First-principles data

Calculations on VGeSi [F222] (+2.4% equibiaxial strain in (010), other strain components zero) with PET-OMat-S (machine-learned potential) yield an energy difference ΔE with respect to the unstrained lattice of 19.92 meV atom⁻¹ and a mean biaxial stress (tension positive) of 9.057 GPa. Calculations on PdPt2Ni [Pmmm] (-3.6% uniaxial strain along [010]) with EAM (force field) yield an energy difference ΔE with respect to the unstrained lattice of 4.952 meV atom⁻¹ and an axial stress under uniaxial loading (tensile positive) of -2.848 GPa. With PET-MAD-S 1.6 (machine-learned potential), we obtain for Li<sub>2</sub>CuN [P3m1] (+4.5% [11-20] uniaxial strain, lateral dimensions fixed) an energy difference ΔE with respect to the unstrained lattice of 7.596 meV atom⁻¹ and an axial stress under uniaxial loading (tensile positive) of 4.728 GPa. Calculations on InNbO<sub>4</sub> [Cmmm] (under biaxial strain of +2.4% in the (010) plane) with DFT (PBEsol) yield an energy difference ΔE with respect to the unstrained lattice of 22.13 meV atom⁻¹ and a mean biaxial stress (tension positive) of 11.68 GPa. With DFT (PBE), we obtain for ordered Mg<sub>0.75</sub>Zn<sub>0.25</sub>O [Cmmm] (under biaxial strain of -1.2% in the (001) plane) an energy difference ΔE with respect to the unstrained lattice of 3.050 meV atom⁻¹ and a mean biaxial stress (tension positive) of -4.239 GPa. Calculations on IrNiGeSi [Pmc2<sub>1</sub>] (+2.4% strain applied along the [001] axis) with DFT (PBEsol) (remark: doubtful) yield an energy difference ΔE with respect to the unstrained lattice of 4.708 meV atom⁻¹. Calculations on MoPt2-type VNi<sub>2</sub> (-1.5% equibiaxial strain in (100), other strain components zero) with MEAM (force field) (remark: doubtful: it relaxed to a cell whose proportions differ from the given one's by over 8%) yield an energy difference ΔE with respect to the unstrained lattice of 9.292 meV atom⁻¹ and a mean biaxial stress (tension positive) of -8.496 GPa. Calculations on Al2NP [P3m1] (+2.4% biaxial strain in the (0001) plane) with DFT (r2SCAN) yield an energy difference ΔE with respect to the unstrained lattice of 12.61 meV atom⁻¹ and a mean biaxial stress (tension positive) of 5.561 GPa. With PET-OMat-S+D3(BJ) (machine-learned potential), we obtain for Ta<sub>2</sub>O<sub>5</sub> [Cmmm] (-2.4% [001] uniaxial strain, lateral dimensions fixed) an energy difference ΔE with respect to the unstrained lattice of 18.77 meV atom⁻¹ and an axial stress under uniaxial loading (tensile positive) of -18.19 GPa. With rigid-ion Morse (force field), we obtain for clinopyroxene CaMgSi<sub>2</sub>O<sub>6</sub> (+0.75% strain applied along the [010] axis) an energy difference ΔE with respect to the unstrained lattice of 0.257 meV atom⁻¹ and an axial stress under uniaxial loading (tensile positive) of 0.962 GPa. With DFT-LDA, we obtain for PbSnSSe [Pmm2] (under biaxial strain of -2.25% in the (001) plane) an energy difference ΔE with respect to the unstrained lattice of 9.337 meV atom⁻¹ and a mean biaxial stress (tension positive) of -2.649 GPa. With PET-OMat-S (machine-learned potential), we obtain for Al<sub>2</sub>GeSiO<sub>7</sub> [Cm] (under biaxial strain of -0.75% in the (001) plane) an energy difference ΔE with respect to the unstrained lattice of 0.954 meV atom⁻¹ and a mean biaxial stress (tension positive) of -1.892 GPa.